* K2RaMnV2O8 (P-3m1): HSE calculated band gap 4.0 eV
* Cs₂PbMgI₆ (Fm3̄m): r²SCAN+rVV10 calculated band gap 2.5 eV
* Hf6AuAl2 (P-62m): r²SCAN calculated band gap 0.0 eV
* La₂Ce₂O₇ (Fd3̄m): HSE calculated band gap 4.0 eV
* C₂₈H₂₄Cd₂N₆O₁₂ (P1̄): HSE calculated band gap 3.7 eV
* CaV₃O₈ (C2/m): GW (G0W0 from r²SCAN) calculated band gap 1.5 eV
* Sb₃AsS₆ (P2₁/m): HSE calculated band gap 0.8 eV
* AgZr6N4 (Cmcm): r²SCAN calculated band gap 0.0 eV
* RbErTe₄ (P4/nbm): r²SCAN+rVV10 (remark: 4f levels left out) calculated band gap 0.3 eV
* CuAuTe4 (P2/c): HSE calculated band gap 0.0 eV
* AgTiF₆ (P1̄): r²SCAN calculated band gap 1.1 eV
* In2S3 (R-3c): HSE calculated band gap 1.4 eV [measured: In2S3 (β, I41/amd): band gap 2.1 eV (indirect)]
* Sr₂MnZrO₆ (Fm3̄m): GW (G0W0 from r²SCAN) calculated band gap 3.7 eV
* Cs2Hg2PdCl8 (C2/m): HSE calculated band gap 3.4 eV
* Cd₃PuO₆ (R3̄): r²SCAN calculated band gap 1.0 eV
* CuMnRhSe₄ (Imma): HSE calculated band gap 0.0 eV